Computed values

cubic ScAl3 [Pm-3m], suspended (100)-oriented film, 0.61 nm in thickness,, 3 atomic layers, Al-terminated on both sides, ordered F adlayer of 6 atoms/nm² on the top surface, T = 300 K, transport along [010], projected onto atomic spheres; r2SCAN meta-GGA; share of the ballistic conductance (on the adsorbed F) 4.3 %; share of the ballistic conductance (layer 1 from the top, Al) 17.3 %; share of the ballistic conductance (layer 2 from the top, Al/Sc) 51.7 %; share of the ballistic conductance (layer 3 from the top, Al) 26.7 %
orthorhombic NiSi [Pnma], suspended (010)-oriented film, 0.5 nm in thickness,, thickness 3 ML, temperature 300 K, current direction [100], resolved by atomic-sphere weights; r2SCAN meta-GGA; share of the ballistic conductance (layer 1 from the top, Ni/Si) 36.1 %; share of the ballistic conductance (layer 2 from the top, Ni/Si) 27.7 %
cubic AlRu [Pm-3m], suspended (110)-oriented film, 1.48 nm in thickness,, thickness 7 ML, temperature 300 K, current direction [001], resolved by atomic-sphere weights; r2SCAN meta-GGA (remark: magnetic here, unlike the bulk, perhaps spuriously; functionals differ widely on its moments); share of the ballistic conductance (layer 1 from the top, Al/Ru) 14.8 %; share of the ballistic conductance (layer 2 from the top, Al/Ru) 14.0 %; share of the ballistic conductance (layer 3 from the top, Al/Ru) 13.9 %; share of the ballistic conductance (layer 4 from the top, Al/Ru) 14.7 %
cubic CoSi [P213], suspended (111)-oriented film, 0.51 nm in thickness,, 8 atomic layers thick, different top and bottom surfaces, Co outermost on top and cut 0.71 Å above the next Si layer, current flow along [10-1] at 300 K, from projections on atom-centered spheres; r2SCAN meta-GGA (remark: a lower magnetic state may have been missed; magnetic here, unlike the bulk, perhaps spuriously; functionals differ widely on its moments); share of the ballistic conductance (layer 7 from the top, Co) 33.0 %; share of the ballistic conductance (layer 8 from the top, Si) 3.6 %
Ag [Fm-3m], free-standing 2.37 nm thick (111) film, 10 atomic layers, 300 K, current along [10-1], by projection on atomic spheres; r2SCAN meta-GGA; share of the ballistic conductance (layer 1 from the top) 10.0 %; share of the ballistic conductance (layer 2 from the top) 9.9 %; share of the ballistic conductance (layer 3 from the top) 10.0 %; share of the ballistic conductance (layer 4 from the top) 10.0 %; share of the ballistic conductance (layer 5 from the top) 10.0 %
cubic Cu [Fm-3m], suspended (100)-oriented film, 1.07 nm in thickness,, 6 atomic planes, ordered array of 7.8 F adatoms per nm² on the upper surface, at 300 K, current flow in the [011] direction, resolved by projecting onto atom-centered spheres; r2SCAN meta-GGA; share of the ballistic conductance (on the adsorbed F) 1.5 %; share of the ballistic conductance (layer 1 from the top) 14.3 %; share of the ballistic conductance (layer 2 from the top) 14.6 %; share of the ballistic conductance (layer 3 from the top) 19.4 %; share of the ballistic conductance (layer 4 from the top) 17.0 %; share of the ballistic conductance (layer 5 from the top) 17.2 %
TiAl [P4/mmm], free-standing 0.92 nm thick (111) film, indices of the four-atom cell, 4 atomic layers, 300 K, current along [1-10], by projection on atomic spheres; r2SCAN meta-GGA (remark: magnetic here, unlike the bulk, perhaps spuriously; functionals differ widely on its moments); share of the ballistic conductance (layer 1 from the top, Al/Ti) 23.7 %; share of the ballistic conductance (layer 2 from the top, Al/Ti) 26.3 %
cubic AlIr [Pm-3m], suspended (111)-oriented film, 1.82 nm in thickness,, 21 atomic layers thick, Al-terminated top and bottom, current in the [10-1] direction at 300 K, site-projected within atomic spheres; r2SCAN meta-GGA; share of the ballistic conductance (layer 7 from the top, Al) 0.5 %; share of the ballistic conductance (layer 8 from the top, Ir) 6.9 %; share of the ballistic conductance (layer 9 from the top, Al) 0.3 %; share of the ballistic conductance (layer 10 from the top, Ir) 5.9 %; share of the ballistic conductance (layer 11 from the top, Al) 0.3 %
hexagonal WC [P-6m2], suspended (0001)-oriented film, 0.99 nm in thickness,, 7 atomic layers thick, W-terminated top and bottom, current in the [11-20] direction at 300 K, site-projected within atomic spheres; r2SCAN meta-GGA; share of the ballistic conductance (layer 1 from the top, W) 30.8 %; share of the ballistic conductance (layer 2 from the top, C) 3.5 %; share of the ballistic conductance (layer 3 from the top, W) 14.8 %; share of the ballistic conductance (layer 4 from the top, C) 1.6 %
NiAl [Pm-3m], free-standing 1.07 nm thick (111) film, 13 atomic layers, both faces Al-terminated, 300 K, current along [10-1], by projection on atomic spheres; r2SCAN meta-GGA; share of the ballistic conductance (layer 7 from the top, Al) 1.4 %
cubic AlRh [Pm-3m], suspended (110)-oriented film, 2.95 nm in thickness,, thickness 14 ML, temperature 300 K, current direction [001], resolved by atomic-sphere weights; r2SCAN meta-GGA; share of the ballistic conductance (layer 7 from the top, Al/Rh) 6.3 %
cubic Ir [Fm-3m], suspended (100)-oriented film, 1.16 nm in thickness,, 6 atomic planes, ordered array of 6.7 H adatoms per nm² on the upper surface, at 300 K, current flow in the [011] direction, resolved by projecting onto atom-centered spheres; r2SCAN meta-GGA; share of the ballistic conductance (layer 6 from the top) 19.7 %
CoSi2 [Fm-3m], free-standing 1.53 nm thick (111) film, 15 atomic layers, both faces Si-terminated and cut 0.77 Å above the next Co layer, 300 K, current along [10-1], by projection on atomic spheres; r2SCAN meta-GGA; share of the ballistic conductance (layer 1 from the top, Si) 3.3 %; share of the ballistic conductance (layer 2 from the top, Co) 18.3 %; share of the ballistic conductance (layer 3 from the top, Si) 2.2 %; share of the ballistic conductance (layer 4 from the top, Si) 1.9 %; share of the ballistic conductance (layer 5 from the top, Co) 13.9 %; share of the ballistic conductance (layer 6 from the top, Si) 1.9 %
cubic NiSi2 [Fm-3m], suspended (100)-oriented film, 0.45 nm in thickness,, 3 atomic layers thick, Si-terminated top and bottom, current in the [011] direction at 300 K, site-projected within atomic spheres; r2SCAN meta-GGA; share of the ballistic conductance (layer 1 from the top, Si) 30.9 %; share of the ballistic conductance (layer 2 from the top, Ni) 38.2 %
cubic Nb [Im-3m], suspended (111)-oriented film, 2.97 nm in thickness,, thickness 31 ML, temperature 300 K, current direction [10-1], resolved by atomic-sphere weights; r2SCAN meta-GGA (remark: a slightly lower magnetic state may exist); share of the ballistic conductance (layer 1 from the top) 3.3 %; share of the ballistic conductance (layer 2 from the top) 3.1 %; share of the ballistic conductance (layer 3 from the top) 2.0 %; share of the ballistic conductance (layer 4 from the top) 2.4 %; share of the ballistic conductance (layer 5 from the top) 2.3 %; share of the ballistic conductance (layer 6 from the top) 2.7 %
MoP [P-6m2], free-standing 0.63 nm diameter [10-10] nanowire, 12 atoms per repeat, as Mo6P6, 300 K, current along the wire, by projection on atomic spheres; r2SCAN meta-GGA (remark: partly reconstructed from the ideal cut); share of the ballistic conductance (on the undercoordinated atoms) 99.0 %